Computed values

intermetallic PtCuZn3 (space group C2/c, monoclinic), Au incorporated on the Cu sublattice, 1 in every 6 substituted by vdW-DF2 => average DOS within approximately ±0.4 eV of the Fermi level 0.287 states/eV per atom
ordered GeS0.25Te0.75 (space group Cm, monoclinic), P incorporated on the Te sublattice (site 1 of 4), 1 in every 12 substituted by r2SCAN => a-axis length 23.87 angstrom, b 8.020 angstrom, unit-cell parameter c 4.402 angstrom, mean dopant–neighbour distance over the 6 closest atoms 2.862 angstrom, relative change in mean atomic volume -2.015 %